Formula  Case  Theory  Remark  Result
a free-standing (110) film of 8 cation layers cut from monoclinic (P21/c) HfO2  with 3 H2O taken up on each face per 38 Å² cell  r2SCAN on r2SCAN+rVV10 geometries  the same calculation in r2SCAN+rVV10 missed its lab check  surface energy (mean of both faces, relative to the crystal and free H2O at 0 K) -0.33 J/m2; energy change from the bare film (per H2O taken up, negative if favorable) -1.566 eV
free-standing (101) slab of polar orthorhombic (Pca21) ZrO2 with 4 cation layers  c-axis polarization, per 37 Å² cell: 1 extra F⁻ on the positive side, 1 F in place of O on the negative side  PBEsol on r2SCAN+rVV10 geometries  not checked against measurements  surface energy (mean of both faces, relative to the crystal and free HF and H2O at 0 K) 0.94 J/m2; energy relative to the bulk monoclinic (P21/c) phase and free HF and H2O at 0 K 593.6 meV per cation; energy of the crystal that it was cut from relative to the bulk monoclinic (P21/c) phase 52.3 meV per cation; energy change from the bare film (per pair of charges put on the faces, taking up HF and giving off H2O, negative if favorable) -3.164 eV; vacuum level at the polarization's positive face minus that at its negative face -0.65 eV